Y2SiSe (space group R-3m) was studied in MACE-MPA-0 (machine-learned potential), where its incompressibility equals 63 GPa.

monoclinic LuC2 (space group #12) was studied in DFT (r2SCAN), where its incompressibility equals 130 GPa.

Within DFT (LDA), orthorhombic CO2 (space group #60) is found to have an incompressibility of 14 GPa. Experiment gives CO2 (I, Pa-3) a bulk modulus of 6.1 GPa.

orthorhombic Mn2PdAu3 (space group #65) was studied in PET-OMat-S (machine-learned potential) (remark: doubtful: it relaxed to a cell whose proportions differ from the given one's by over 8%), where its incompressibility equals 126 GPa.

Within SevenNet-l3i5 (machine-learned potential), tetragonal Ti5In2Sn (space group #139) is found to have an incompressibility of 103 GPa.

Within SevenNet-l3i5 (machine-learned potential), SrNbPSe2 (space group P4/mmm) is found to have an incompressibility of 70 GPa.

orthorhombic Re3Pt5 (space group #65) was studied in SevenNet-0 (machine-learned potential), where its incompressibility equals 307 GPa.

tetragonal NbFe2Al (space group #123) was studied in PET-OMat-S (machine-learned potential), where its incompressibility equals 195 GPa.

orthorhombic ScHf2As (space group #63) was studied in DFT (r2SCAN), where its incompressibility equals 111 GPa.

tetragonal Y2AuPd3 (space group #99) was studied in DFT (PBEsol), where its incompressibility equals 117 GPa.

orthorhombic Pd2P (space group #36) was studied in DFT (PBEsol), where its incompressibility equals 166 GPa.

orthorhombic Y2ScIrIn3Sn2 (space group #38) was studied in SevenNet-0 (machine-learned potential) (remark: doubtful: it relaxed to a cell whose proportions differ from the given one's by over 8%), where its incompressibility equals 59 GPa.

Within MACE-MPA-0 (machine-learned potential), tetragonal Ag8Si (space group #139) is found to have an incompressibility of 82 GPa.

SrEu4Ag5 (space group P4/mmm) (on the lattice of SrCa4Ag5) was studied in DFT (r2SCAN), where its incompressibility equals 49 GPa.

tetragonal Ni4Rh5Cu (space group #123) was studied in MACE-MPA-0 (machine-learned potential), where its incompressibility equals 201 GPa.

Within DFT (r2SCAN), rhombohedral CaLa2GeO6 (space group #148) is found to have an incompressibility of 141 GPa.

Within PET-OMAD-S (machine-learned potential), tetragonal Hf3Sb4 (space group #139) is found to have an incompressibility of 87 GPa.

Within MACE-MPA-0 (machine-learned potential), rhombohedral Na3NO3Se (space group #161) is found to have an incompressibility of 40 GPa.

Co2NiCu4 (space group P1) was studied in MACE-MPA-0 (machine-learned potential), where its incompressibility equals 153 GPa.

Within MACE-MPA-0+D3(BJ) (machine-learned potential), Al6MoO12 (space group R-3) is found to have an incompressibility of 222 GPa.

Within DFT (PBEsol), cubic CdAl7 (space group #225) is found to have an incompressibility of 75 GPa.

Sr2ZrSnO6 (space group C2/m) was studied in rigid-ion Morse (force field), where its incompressibility equals 156 GPa.

hexagonal PdSe (space group #194) was studied in DFT (PBEsol), where its incompressibility equals 133 GPa.

YMgAl4 (space group F-43m) was studied in DFT (PBEsol), where its incompressibility equals 74 GPa.